## Fe-Al compound FeAl₅ (I4/mcm, #140), In substituting for Al (In_Al) (2-fold site), 1 in 40
r2SCAN+SOC results
electronic DOS in a window of about ±0.4 eV centered on the Fermi energy: 0.566 states/eV per atom

## Mn-Ni compound MnNi₃ (P6₃/mmc, #194), Cd substituting for Mn (Cd_Mn), 1 in 6
AM05 results
electronic DOS in a window of about ±0.4 eV centered on the Fermi energy: 1.291 states/eV per atom
spin polarization ratio near the Fermi energy: -9.18 %
net μ_spin per cell: 26.18 μB
maximum spin magnetic moment on a single atom: 3.252 μB

## Nb-W-Mo compound Nb₃W₂Mo (P4mm, #99)
vdW-DF3-opt1 results
electronic DOS in a window of about ±0.4 eV centered on the Fermi energy: 0.654 states/eV per atom

## indium selenide (In₃Se₂) (Fdd2, #43)
rev-vdW-DF2 results
electronic DOS in a window of about ±0.4 eV centered on the Fermi energy: 0.249 states/eV per atom

## Dy-Tl compound DyTl (Pm3̄m, #221), neutral Tl vacancy (V_Tl), 32-atom cell
GGA-PBEsol results
remark: doubtful: the cells may be in different spin or electronic states, so their differences needn't come from the stated change
electronic DOS in a window of about ±0.4 eV centered on the Fermi energy: 2.807 states/eV per atom
spin polarization ratio near the Fermi energy: -74.35 %
net μ_spin per cell: 74.12 μB
maximum spin magnetic moment on a single atom: 4.593 μB

## titanium tin platinum selenide (TiSn₂PtSe₈) (P1, #1), neutral Sn vacancy (V_Sn) (site 2 of 2), 24-atom cell
HISS results
electronic DOS in a window of about ±0.4 eV centered on the Fermi energy: 0.065 states/eV per atom

## B₆C (R3̄m, #166), As substituting for C (As_C), 1 in 8
mBEEF results
electronic DOS in a window of about ±0.4 eV centered on the Fermi energy: 0.148 states/eV per atom

## calcium palladium arsenide (Ca₂Pd₆As₃) (P31m, #157), Cd substituting for Ca (Cd_Ca), 1 in 6
LDA results
electronic DOS in a window of about ±0.4 eV centered on the Fermi energy: 0.376 states/eV per atom

## ordered PtSe₁.₅Te₀.₅ (P1, #1), neutral Pt-on-Te antisite (Pt_Te) (site 2 of 2), 36-atom cell
HISS results
electronic DOS in a window of about ±0.4 eV centered on the Fermi energy: 0.095 states/eV per atom

## Ba-Sn-Bi compound Ba₂SnBi₂ (P4/mbm, #127), neutral Sn vacancy (V_Sn), 30-atom cell
GGA-PBEsol results
electronic DOS in a window of about ±0.4 eV centered on the Fermi energy: 0.463 states/eV per atom

## Ti-Pt compound TiPt (P4/mmm, #123)
TASK results
electronic DOS in a window of about ±0.4 eV centered on the Fermi energy: 0.894 states/eV per atom

## Ni-In-Sn compound Ni₁₅In₄Sn (P4/mmm, #123)
r²SCAN results
electronic DOS in a window of about ±0.4 eV centered on the Fermi energy: 0.722 states/eV per atom
spin polarization ratio near the Fermi energy: -48.16 %
maximum spin magnetic moment on a single atom: 0.360 μB

## cubic FeBaO₃ (Pm3̄m, #221), Zr substituting for Ba (Zr_Ba), 1 in 8
r²SCAN results
electronic DOS in a window of about ±0.4 eV centered on the Fermi energy: 0.226 states/eV per atom
net μ_spin per cell: 32.62 μB
maximum spin magnetic moment on a single atom: 3.548 μB

## Ca-Al compound Ca₅Al₄ (C2/m, #12), Sn substituting for Al (Sn_Al) (next to 1 Al), 1 in 16
GGA-PBEsol results
electronic DOS in a window of about ±0.4 eV centered on the Fermi energy: 0.734 states/eV per atom

## Hf4Bi2AsP (P-3m1)
optB86b-vdW results
electronic DOS in a window of about ±0.4 eV centered on the Fermi energy: 0.301 states/eV per atom

## potassium sodium zinc fluoride (K₂NaZnF₆) (I4/m, #87)
optB86b-vdW results
electronic DOS in a window of about ±0.4 eV centered on the Fermi energy: 0.610 states/eV per atom

## Ag-Cu compound AgCu₂ (I4/mmm, #139), neutral Ag vacancy (V_Ag), 27-atom cell
OFR2 results
electronic DOS in a window of about ±0.4 eV centered on the Fermi energy: 0.278 states/eV per atom

## WC-type RuB, In substituting for Ru (In_Ru), 1 in 18
r2SCAN+SOC results
electronic DOS in a window of about ±0.4 eV centered on the Fermi energy: 0.311 states/eV per atom

## RhNiP (P31m), S substituting for P (3-fold site), 1 in 9
HSE results
electronic DOS in a window of about ±0.4 eV centered on the Fermi energy: 0.238 states/eV per atom

## Hf4CuGa (P4/mcc)
r²SCAN results
electronic DOS in a window of about ±0.4 eV centered on the Fermi energy: 1.052 states/eV per atom

## copper silicide (Cu₂Si) (P4/nmm, #129)
LDA results
electronic DOS in a window of about ±0.4 eV centered on the Fermi energy: 0.317 states/eV per atom

## zirconium silver sulfide (Zr₃Ag₃S₈) (R3̄m, #166), In substituting for Ag (In_Ag) (6-fold site), 1 in 6
GGA-PBEsol results
electronic DOS in a window of about ±0.4 eV centered on the Fermi energy: 0.131 states/eV per atom

## Ru-Al compound Ru₅Al₆ (C2/m, #12), Zn substituting for Al (Zn_Al) (13-fold site), 1 in 18
HSE results
electronic DOS in a window of about ±0.4 eV centered on the Fermi energy: 0.416 states/eV per atom

## L21 FeCo₂Si, Zn substituting for Co (Zn_Co), 1 in 16
MGGAC results
electronic DOS in a window of about ±0.4 eV centered on the Fermi energy: 0.290 states/eV per atom
spin polarization ratio near the Fermi energy: -5.02 %
net μ_spin per cell: 46.97 μB
maximum spin magnetic moment on a single atom: 3.173 μB

## molybdenum silicide (MoSi₂) (Pnma, #62), Re substituting for Mo (Re_Mo), 12.5% Re
r²SCAN results
electronic DOS in a window of about ±0.4 eV centered on the Fermi energy: 0.114 states/eV per atom

## Bi2Te3-type In₂Te₃
LDA results
electronic DOS in a window of about ±0.4 eV centered on the Fermi energy: 0.382 states/eV per atom

## zirconium indium nitride (Zr₄InN₃) (P6₃/mmc, #194), P substituting for N (P_N) (site 2 of 2), 1 in 18
GGA-PBEsol results
electronic DOS in a window of about ±0.4 eV centered on the Fermi energy: 0.290 states/eV per atom

## AlB2-type TiB₂ (P6/mmm, #191), As substituting for Ti (As_Ti), 1 in 8
LDA results
electronic DOS in a window of about ±0.4 eV centered on the Fermi energy: 0.165 states/eV per atom

## strontium zinc silicide (SrZn₄Si₃) (P4/mmm, #123)
LDA results
electronic DOS in a window of about ±0.4 eV centered on the Fermi energy: 0.223 states/eV per atom

## lanthanum bismuth sulfide (La₃Bi₂S) (P3̄m1, #164), C substituting for S (C_S), 1 in 4
r2SCAN+SOC results
electronic DOS in a window of about ±0.4 eV centered on the Fermi energy: 0.325 states/eV per atom

## C15 V₂Ta, Mg substituting for vanadium (Mg_V), 1 in 16
HSE results
electronic DOS in a window of about ±0.4 eV centered on the Fermi energy: 0.694 states/eV per atom

## L12 Ru₃Nb, Pb substituting for Nb (Pb_Nb), 1 in 8
optB88-vdW results
electronic DOS in a window of about ±0.4 eV centered on the Fermi energy: 1.140 states/eV per atom